Task: estimate the GFN1-xTB (tight binding) result for MoPtSe4 [C2/m] (remark: doubtful: it relaxed to a cell whose proportions differ from the given one's by over 8%).
Answer: atomic volume 19.6 Å³ per atom

Q: What does DFT (PBEsol) give for WMoO6 [P21] (-0.75% uniaxial strain along [010])?
A: The atomic volume is 13.8 Å³ per atom.

Task: estimate the DFT (PBE) result for Zn3PbSn2P6 [P-4m2] (-3.6% biaxial strain in the (100) plane).
Answer: atomic volume 22.6 Å³ per atom

Task: estimate the r2SCAN meta-GGA result for ScSbSeTe2 [Imm2].
Answer: atomic volume 29.0 Å³ per atom

Q: What does WC give for cesium hexafluorostannate [P-3m1]?
A: The atomic volume is 19.2 Å³ per atom.

Task: estimate the DFT (PBE) result for CoAg2Al3 [P3m1] (-2% uniaxial strain along [1-100]).
Answer: atomic volume 15.4 Å³ per atom

Q: What does TPSS give for Cu2O3 [Pn-3m]?
A: The atomic volume is 10.2 Å³ per atom.

Task: estimate the DFT (PBEsol) result for WCoGe [P-62m].
Answer: atomic volume 13.1 Å³ per atom

Task: estimate the PET-OMat-S (machine-learned potential) result for KVSe2 [R3m].
Answer: atomic volume 24.1 Å³ per atom

Task: estimate the DFT (PBE) result for SnAlAsSe [P4/mmm].
Answer: atomic volume 23.0 Å³ per atom

Q: What does MACE-MPA-0 (machine-learned potential) give for LiAuO [Fddd] (-1.5% uniaxial strain along [100])?
A: The atomic volume is 13.2 Å³ per atom.

Task: estimate the DFT (PBEsol) result for InTe3 [R3m].
Answer: atomic volume 29.6 Å³ per atom